Simulation summary

crystal, symmetry, case, theory, remark, result
trigonal Sn3Hf2S4Se6, No. 156, "neutral Sn interstitial (Sn_i), 45-atom supercell, referenced to the pure elements", MACE-MPA-0+D3(BJ) (machine-learned potential), -, defect formation energy 0.07 eV
Sc4C2Bi, R-3m, "Cd substituting for Bi, 1 in 4", r²SCAN+SOC, -, density of states within about 0.4 eV of the Fermi level 0.589 states/eV per atom
tetragonal NbBaAs, No. 129, "neutral O interstitial defect (O_i), 24-atom simulation cell", r²SCAN+D3(BJ), -, density of states within about 0.4 eV of the Fermi level 0.389 states/eV per atom
rhombohedral LiF2H, No. 166, "neutral missing Li atom (V_Li), 32-atom simulation cell", GGA-PBEsol, -, net spin moment of the cell 1 μB; largest spin moment on one atom 0.085 μB
triclinic MgSnPb2TeS3, No. 2, -, PET-OMAD-S (machine-learned potential), doubtful: the cell and its end members may not have kept one structure, energy of mixing from Pb2SnMgTe4 and Pb2SnMgS4 in the C2/m structure 48.98 meV/atom
rhombohedral Al3Cu, No. 166, "Sn incorporated on the Al sublattice (Sn_Al) (site 1 of 4), 1/24 substitution", HSE, -, density of states within about 0.4 eV of the Fermi level 0.338 states/eV per atom
monoclinic Al6Ni3NbTa2, No. 8, "neutral missing Al atom (V_Al) (site 1 of 6), 36-atom simulation cell", HSE, -, density of states within about 0.4 eV of the Fermi level 0.470 states/eV per atom
orthorhombic VTi7Si8, No. 47, "Al incorporated on the Si sublattice (Al_Si) (next to 4 Si, 7 Ti and 1 V), 1/16 substitution", optPBE-vdW, -, density of states within about 0.4 eV of the Fermi level 0.645 states/eV per atom
CoCaLiH6, -, "(110) thin film, thickness ≈ 9 Å, Br substituted for the outermost H", r²SCAN, -, density of states within about 0.2 eV of the Fermi level 0.101 states/eV per atom
monoclinic AlGa4InAs6, No. 6, "neutral Ga on the Al site (Ga_Al), 48-atom supercell, referenced to the pure elements", PET-MAD-S 1.6+D3(BJ) (machine-learned potential), -, defect formation energy 0.31 eV
orthorhombic Ga6PdNi3Ca, No. 38, -, r²SCAN+rVV10, doubtful: it includes the strain energy of another functional's geometry, energy of mixing from CaPd4Ga6 and CaNi4Ga6 in the P-6m2 structure -2.039 meV/atom
monoclinic NbTaBi2O8, No. 3, -, r²SCAN, -, lattice constant a 5.273 Å; lattice constant b 5.652 Å; lattice constant c 5.392 Å; density 8.524 g/cm³; mean distance to the nearest neighbour 2.004 Å; β of the conventional cell 96.39 °
Zn2CdS2Se, Cmc21, -, PET-MAD-S 1.6 (machine-learned potential), -, energy of formation -0.91 eV/atom
tetragonal NbCo2Ge2, No. 139, -, SCAN, -, density of states within about 0.4 eV of the Fermi level 0.585 states/eV per atom
rhombohedral Al5In2As7, No. 160, "Hg incorporated on the In sublattice (Hg_In) (site 1 of 2), 1/6 substitution", LDA, doubtful: it includes the strain energy of another functional's geometry, substitution energy 1.06 eV
orthorhombic Al4Ir3Ru3Ti2, No. 44, "Rh incorporated on the Ir sublattice (Rh_Ir) (next to 6 Al, 4 Ir, 2 Ru and 2 Ti), 1/6 substitution", r²SCAN+rVV10, -, substitution energy -0.11 eV